Formula  Symmetry  System  Theory  Remark  Result
amorphous indium gallium oxide with an atomic In:Ga ratio of 1:2  -  mean spectrum of 8 random O atoms, defect-free, melt-quenched sample 6, broadened by 1 eV, energy scale aligned to the experimental peak of ZnO  r2SCAN with a full core hole  not checked against measurements; a learned potential made the glass  peak cross-section of the O K-edge absorption (1st of 2 peaks) 1.12 Mb; peak cross-section of the O K-edge absorption (2nd of 2 peaks) 0.77 Mb
reaction HI* → H* + I* on Mo(110) precovered with 1.7 PhEt per nm²  -  1.75 nm² cell, PhEt: ethylbenzene  harmonic transition-state theory on rev-vdW-DF2  this method missed its lab check on clean surfaces' barriers; the search may have missed a lower arrangement of the layer; the saddle is mainly another motion than the bond's breaking  log10 of the forward rate constant in s⁻¹ (200 °C) 12.3; log10 of the forward rate constant in s⁻¹ (300 °C) 12.3; log10 of the forward rate constant in s⁻¹ (400 °C) 12.3; log10 of the backward rate constant in s⁻¹ (300 °C, per site at unit coverages) -9.0
1T-HfS2  P-3m1  vanadium (V, which isn't a vacancy) on Hf's site  r2SCAN+rVV10 with HSE06 band edges  this method missed its lab check  highest stable charge 1 e
4H-SiC  P63mc  S on C's site next to S on C's site, 4H polytype, charge 0, on the C site with 4 Si at 1.89 Å and the C site with 4 Si at 1.88 to 1.90 Å, atom: Si with 2 C at 1.81 Å, 2 S at 2.12 to 2.54 Å and 2 Si at 2.43 to 2.44 Å, 2.1 Å from the defect  PBEsol ΔSCF on r2SCAN geometries  such values missed their lab check; the frozen core may make Si's shifts 10 to 20% too large  core-level Si 2p binding-energy shift (relative to the same site in the perfect crystal) -0.65 eV; core-level Si 2p binding-energy shift (relative to the mean over Si's sites in the perfect crystal) -0.63 eV
interstitial O near the Al2O3/As-terminated In0.5Ga0.5As(001) interface  -  0.4 Å into the In0.5Ga0.5As from interface 1, the upper As-terminated (001) face of In0.5Ga0.5As against Al2O3, bonded to 3 Al at charge 0, bonded to 3 Al at charge -2  HSE06  one site in one model; shallow levels aren't counted; the defect moves or rebonds away from this site; its depth differs with its charge  stable charge with the Fermi level at the VBM of In0.5Ga0.5As -1 e; stable charge with the Fermi level at the CBM of In0.5Ga0.5As -2 e
the reaction Ti(C6H6)2(g) + Si2H6(g) → TiSi2(s) + C6H6(g) + 3 C2H2(g) + 3 H2(g)  -  -  ωB97M(2) with measured sublimation enthalpies and rev-vdW-DF2's formation energy of the solid  the same calculation in ωB97M-V missed its lab check  reaction enthalpy at 298 K 4.15 eV
amorphous indium gallium oxide with an atomic In:Ga ratio of 2:1  -  In atom (with a share of the trapped electrons; neighbours O at 2.05, 2.25 and 2.35 Å; H at 2.23 Å; nearest metal In at 2.91 Å; 1.71 Å from the defect) at an O vacancy with one H 2.6 Å away (charge -1; as H on metal; the missing O was bonded to 3 In and 1 Ga; the metals nearest to the vacant site are In at 1.7 Å, Ga at 2.2 Å, In at 2.2 Å, Ga at 2.5 Å and Ga at 3.5 Å)  HSE06 ΔSCF on r2SCAN geometries  not checked against measurements; a learned potential made the glass; metals trap two of the electrons, and in HSE06 such forms are almost never as stable as charge +1; without the cell's charged background, about 0.2 eV higher per unit of positive charge  core-level In 3d binding-energy shift (relative to its element's mean in the defect-free film) -0.12 eV
mono-Cl-terminated Ge(100)-(2×1) (one Cl bonded to each dimer atom)  -  etch step (*Ge)2(*GeCl)GeCl + Br(g) → (*Ge)2GeBrCl + *GeCl• (Br• breaking the Ge-Ge dimer bond), 1.28 nm^2 surface supercell  HSE06-D3(BJ)//r2SCAN+rVV10  not checked against measurements; without the halogen atom's spin-orbit coupling  adsorption energy before reaction (negative if bound) -0.26 eV; reaction energy (from the separated reactants to the product) -1.27 eV
GaN in the P63mc structure containing 6.1×10²⁰ phosphorus impurities per cubic centimeter on 1.39% of the nitrogen lattice positions  -  periodic neutral impurities, r2SCAN lattice of the undoped host, spin-orbit coupling neglected  TASK on r2SCAN geometries  not checked against measurements  shift of the valence band edge on doping (aligned at the host's cores) 0.051 eV; spectral weight kept by the valence band edge 95 %; share of the valence band edge on P 8.7 %; shift of the conduction band edge on doping (aligned at the host's cores) 0.045 eV; spectral weight kept by the conduction band edge 98 %; share of the conduction band edge on P 0.5 %
one H atom on freestanding graphene with a 21.8° 5-7 tilt boundary  -  TS geometry for crossing the membrane  RPBE-D3(0) on r2SCAN+rVV10 geometries  bonds of the sheet break open  net spin moment 1 μB
wurtzite aluminum nitride  -  Zn_Al–Zn_Al complex, charge -1, spin 1/2, about Cs symmetry, nucleus: Al with 4 N at 1.87 to 1.91 Å, 4.36 Å from the atom with the most spin, mean of 2 alike  PBEsol on HSE06 geometries  -  quadrupole coupling eQVzz/h of ²⁷Al 3.18 MHz; net spin on the atom (in its Voronoi cell) 0.002 electrons
CH3CCHCCH2 adsorbed on Al/Cu-terminated η2-CuAl(001) (axes b < c < a)  -  -  r2SCAN+rVV10//rev-vdW-DF2  the same calculation in rev-vdW-DF2 missed its lab check  formation energy (against CH4(g) and H2(g)) 5.66 eV
Al2O3/Si(001) stack  -  O atom (bonded to 2 Si at 1.74 to 1.75 Å and 1 Al at 2.05 Å; 3.2 Å from the defect's centre; 0.1 Å into the amorphous Al2O3 from the interface) at an O vacancy (charge +2; 2.8 Å into the amorphous Al2O3 from the interface) in a stack  r2SCAN ΔSCF on HSE06 geometries  atoms' shifts narrowly missed their lab check; one small model of the interface; includes a wider rearrangement of the stack; not converged with the cell's size  core-level O 1s binding-energy shift (relative to the mean line inside the amorphous Al2O3 without the defect) 1.18 eV
gaseous InH3(NHMe2)  -  name: (dimethylamine)trihydridoindium  binary-encounter-Bethe (BEB) theory on G0W0 levels//ωB97X-D3(BJ)  this method missed its lab check  peak total electron-impact ionization cross section 14.4 Å²
HfO2/Ge(001) stack  -  O atom (bonded to 2 Hf at 1.95 to 2.01 Å with an angle of 166°; 3.6 Å from the defect's centre; 2.5 Å into the amorphous HfO2 from the interface) at a Ge dangling bond (backed by two Ge and one O) with added Cl (charge 0; 0.1 Å into the amorphous HfO2 from the interface) in a stack  r2SCAN ΔSCF on HSE06 geometries  atoms' shifts narrowly missed their lab check; one small model of the interface  core-level O 1s binding-energy shift (relative to the same atom without the defect) -0.41 eV
amorphous Si3N4 with 4.3 NH2 and 4.3 NH per nm²  -  etch step (*N)3Si(NH2) + HF(g) → (*N)2SiF(NH2) + *NH (HF breaking the Si-N back bond), at the Si that starts bonded to N at 1.73, N at 1.73, N at 1.79 and N at 1.79 Å, whose 1.79 Å bond breaks, 1.16 nm² cell  transition-state theory on rev-vdW-DF2//r2SCAN+rVV10  r2SCAN+rVV10 missed its lab check on barriers; a higher saddle may lie on the way; its edge-sharing tetrahedra may be unusually reactive; one patch of a glass that a learned potential made; one site of one small amorphous model; the surface is metastable, as it has a lower form  log10 of the rate constant of crossing the barrier in s⁻¹ (from the adsorbed state, 25 °C) -2.9; log10 of the rate constant of crossing the barrier in s⁻¹ (from the adsorbed state, 250 °C) 3.4; log10 of the rate constant of crossing the barrier in s⁻¹ (from the adsorbed state, 600 °C) 6.8
clean Ru(0001)  -  band of the C-C stretch of CH bonded to two C and Ru (mixed with the bend of CH bonded to two C and Ru; the highest in wavenumber of 4 such; 4 modes per cell) at the reacting site after the step RuCp2 → C10H9Ru* + H* (RuCp2 dissociates at a C-H bond of a ring), supercell cross-section 1.0 nm²  GGA-PBEsol  the product may have lower forms  mean length of the stretching bonds 1.432 Å
2H-WS2  P63/mmc  C on S's site next to a vacancy of W, 2H polytype, at the measured lattice, charge 0, C1 symmetry, local vibrational mode: the 3rd highest of 6  RPBE  -  harmonic wavenumber 482 cm-1
aqueous conversion of [TeO2(H3SiO4)(OH)3]²⁻ (octahedral, singlet, ligand bound by 1 O, protonated at O ×3) to [TeO(H2SiO4)(OH)4]²⁻ (octahedral, singlet, ligand bound by 1 O, protonated at O ×2)  -  balanced by liquid water; ligand, in any protonation state: silicate  LC-ωPBE-D3(BJ)/SMD//B3LYP-D4 with no outer waters  not checked against measurements  standard Gibbs energy change at 25 °C 4.4 kJ/mol
Ni2Al3  #164  bound C–vacancy pair, with the vacancy on the Al site,, energetically most favorable Al site  r2SCAN+rVV10 on rescaled r2SCAN geometries  not checked against measurements  log10 of the vacancies per host atom needed to trap half of the C (100 °C) -24.2; log10 of the vacancies per host atom needed to trap half of the C (400 °C) -13.6; log10 of the vacancies per host atom needed to trap half of the C (800 °C) -8.8
amorphous SiO2 with 4.1 F per nm²  -  Hf atom (bonded to 4 F, and to 2 O of the surface) of intact adsorbed HfF4, coverage 0.69 per nm²  HSE06 ΔSCF on r2SCAN+rVV10 geometries  not checked against measurements; one small patch, and a learned potential made the glass; the surface is metastable, as it has a lower form; less sure for a transition metal in a compound  core-level Hf 4f7/2 binding-energy shift (relative to Hf bonded to 4 F in gaseous HfF4) -1.29 eV
hydroxyl-terminated β-Ga2O3(010), 5.8 terminal OH and 5.8 bridging OH per nm²  -  reaction O-H* + GaBr3 → O-GaBr2* + HBr (first ligand exchange), periodic surface cell, 1.37 nm²  HSE06-D3(BJ)//r2SCAN+rVV10  r2SCAN+rVV10 missed its lab check on barriers; a lower path may exist; the saddle may be that of another motion  activation barrier (from an intermediate) 0.93 eV; transition-state energy (relative to the separated reactants) -1.08 eV; reverse barrier (from an intermediate) 0.80 eV
zinc-blende gallium(III) phosphide  -  Si_Ga–Va_Ga complex, charge 0, spin 1, about Cs symmetry, nucleus: P with 4 Ga at 2.36 to 2.38 Å, 3.85 Å from the atom with the most spin, mean of 2 alike  PBEsol on HSE06 geometries  -  net spin on the atom (in its Voronoi cell) 0.047 electrons
In  I4/mmm  body-centred tetragonal structure, in shear on (011) along [11-1], other stresses relaxed  RPBE  the same calculation in r2SCAN missed its lab check; in r2SCAN the structure is unstable, or nearly so, even before it's strained; so low a stress is rough, and there may be a later peak; the functionals may not fail in the same way; earlier instabilities weren't tested  ideal shear strength (first peak of the true stress) 0.46 GPa